Computed values

BaSn5 in No. 191, Ge substitutional on Sn (Ge(Sn)) (4-fold site), with 20% germanium by r2SCAN => near-Fermi-level density of states (DOS, window half-width ≈ 0.4 eV) 0.443 states/eV per atom
HfC in I4/mmm, under +1% of biaxial strain in the (001) plane by PBE => near-Fermi-level density of states (DOS, window half-width ≈ 0.4 eV) 0.132 states/eV per atom
Ti2C in Fd-3m, neutral C interstitial, 24-atom cell by PW91 => near-Fermi-level density of states (DOS, window half-width ≈ 0.4 eV) 0.530 states/eV per atom
Ru4IrCu3Al6 in No. 38, Sn substitutional on Al (Sn(Al)) (site 2 of 6), with 16.7% tin by r²SCAN+SOC => near-Fermi-level density of states (DOS, window half-width ≈ 0.4 eV) 0.490 states/eV per atom
Nb2VN3 in No. 187, neutral vacancy on the vanadium sublattice (v(V)), cell size N_atoms = 24 by vdW-DF-C09 => near-Fermi-level density of states (DOS, window half-width ≈ 0.4 eV) 0.377 states/eV per atom, spin polarization around the Fermi energy 19.15 %, M_tot per cell 1.277 μB, maximum site-projected spin moment 0.403 μB
GeGa2Sb2Te7 in P3m1, neutral Sb vacancy (site 2 of 2), 36-atom cell by rVV10 (remark: doubtful: the average over energy may be far from the value at the Fermi level itself, and can even change the other way) => near-Fermi-level density of states (DOS, window half-width ≈ 0.4 eV) 0.406 states/eV per atom
NbWAl10 in P312 by PBEsol (remark: doubtful) => near-Fermi-level density of states (DOS, window half-width ≈ 0.4 eV) 0.295 states/eV per atom
Ti (titanium) in No. 225, neutral B interstitial (B(i)), cell size N_atoms = 27 by PBE => near-Fermi-level density of states (DOS, window half-width ≈ 0.4 eV) 1.548 states/eV per atom
Hf4CN3 in No. 221 by PBE => near-Fermi-level density of states (DOS, window half-width ≈ 0.4 eV) 0.257 states/eV per atom, Hill shear modulus 180.2 GPa, Hill Young's modulus E_H 440.1 GPa, VRH Poisson's ratio 0.222, polycrystalline longitudinal elastic wave velocity v_l 6.139 km s⁻¹, v_t (polycrystal) 3.671 km s⁻¹
InBP2 in P3m1, neutral In-on-B antisite, 36-atom cell by r2SCAN => near-Fermi-level density of states (DOS, window half-width ≈ 0.4 eV) 0.073 states/eV per atom
ordered Hf0.2Ti0.8N in No. 87 by BLYP => near-Fermi-level density of states (DOS, window half-width ≈ 0.4 eV) 0.434 states/eV per atom
MnVAlB2 in No. 12 by TPSS => near-Fermi-level density of states (DOS, window half-width ≈ 0.4 eV) 0.501 states/eV per atom
ordered Ga0.6Al0.4As0.2Sb0.8 in No. 8, neutral Sb antisite on the Al site (Sb(Al)) (next to 1 As and 3 Sb), cell size N_atoms = 30 by LDA => near-Fermi-level density of states (DOS, window half-width ≈ 0.4 eV) 0.116 states/eV per atom
Ru5Ir in No. 187, Ag substitutional on Ru (Ag(Ru)) (site 2 of 3), with 20% silver by r2SCAN (remark: doubtful: the average over energy may be far from the value at the Fermi level itself, and can even change the other way) => near-Fermi-level density of states (DOS, window half-width ≈ 0.4 eV) 0.909 states/eV per atom
In4Te3 (tetraindium tritelluride) in No. 166 by PBE+D3(BJ) (remark: doubtful) => near-Fermi-level density of states (DOS, window half-width ≈ 0.4 eV) 0.454 states/eV per atom
ordered Ga0.5Al0.5P0.5Sb0.5 in No. 160, neutral vacancy on the P sublattice (V(P)), cell size N_atoms = 28 by RPBE => near-Fermi-level density of states (DOS, window half-width ≈ 0.4 eV) 0.215 states/eV per atom
W3MoSi8 in P2/m, Hf substituting for W (site 1 of 2), 1 in 6 by PBEsol => near-Fermi-level density of states (DOS, window half-width ≈ 0.4 eV) 0.231 states/eV per atom
NbTi3Si4 in No. 47, neutral vacancy on the Ti sublattice (V(Ti)) (next to 8 Si and 4 Ti), cell size N_atoms = 32 by PBEsol => near-Fermi-level density of states (DOS, window half-width ≈ 0.4 eV) 0.614 states/eV per atom
TiNbN2 in No. 141, S substitutional on N (S(N)), with 6.25% sulfur by optB86b-vdW => near-Fermi-level density of states (DOS, window half-width ≈ 0.4 eV) 0.434 states/eV per atom
Zr3Ga2 in No. 127, Ge substitutional on Ga (Ge(Ga)), sublattice concentration 1/12 by PBEsol => near-Fermi-level density of states (DOS, window half-width ≈ 0.4 eV) 0.999 states/eV per atom
Ta2NbAl9 in C2/m by LDA => near-Fermi-level density of states (DOS, window half-width ≈ 0.4 eV) 0.166 states/eV per atom
VWCrN3 in No. 156, C substitutional on N (C(N)) (next to 3 Cr and 3 W), with 16.7% carbon by optB88-vdW => near-Fermi-level density of states (DOS, window half-width ≈ 0.4 eV) 0.554 states/eV per atom
NiCuAl4 in No. 156, Hg substitutional on Al (Hg(Al)) (next to 3 Ni), sublattice concentration 1/16 by PBEsol => near-Fermi-level density of states (DOS, window half-width ≈ 0.4 eV) 0.378 states/eV per atom
NaGa4 in No. 139, neutral vacancy on the Na sublattice (V(Na)), cell size N_atoms = 25 by LDA => near-Fermi-level density of states (DOS, window half-width ≈ 0.4 eV) 0.264 states/eV per atom
YFe4Al8 in I4/mmm, neutral Al vacancy (14-fold site), 26-atom cell by PBEsol => near-Fermi-level density of states (DOS, window half-width ≈ 0.4 eV) 0.648 states/eV per atom, spin polarization around the Fermi energy -30.64 %, M_tot per cell 10.72 μB, maximum site-projected spin moment 1.520 μB
TaMoCo4 in F-43m by r2SCAN => near-Fermi-level density of states (DOS, window half-width ≈ 0.4 eV) 1.536 states/eV per atom
ordered NbS1.5Se0.5 in No. 156, neutral vacancy on the Se sublattice (V(Se)), cell size N_atoms = 24 by PBE+D3(BJ) (remark: doubtful) => near-Fermi-level density of states (DOS, window half-width ≈ 0.4 eV) 0.549 states/eV per atom
CoNiPtSi6 in Imm2 by PBE => near-Fermi-level density of states (DOS, window half-width ≈ 0.4 eV) 0.173 states/eV per atom
CsCl-type cobalt monosilicide by r2SCAN (remark: doubtful: the average over energy may be far from the value at the Fermi level itself, and can even change the other way) => near-Fermi-level density of states (DOS, window half-width ≈ 0.4 eV) 0.300 states/eV per atom, spin polarization around the Fermi energy -34.84 %
NiCuAl3 in No. 156, Fe substitutional on Ni (Fe(Ni)) (site 3 of 3), sublattice concentration 1/9 by r2SCAN => near-Fermi-level density of states (DOS, window half-width ≈ 0.4 eV) 0.204 states/eV per atom
TiTaNbC3 in No. 107, neutral vacancy on the Ta sublattice (V(Ta)), cell size N_atoms = 30 by revTPSS => near-Fermi-level density of states (DOS, window half-width ≈ 0.4 eV) 0.265 states/eV per atom
ordered Ta0.25Nb0.75N in No. 42 by PBE => near-Fermi-level density of states (DOS, window half-width ≈ 0.4 eV) 0.111 states/eV per atom